Computed values

compound & symmetry & method & V/N [Å³ per atom] \\
\hline
In$_2$GaAs$_3$ & Cm & MACE-MPA-0 (machine-learned potential) & 27.8 \\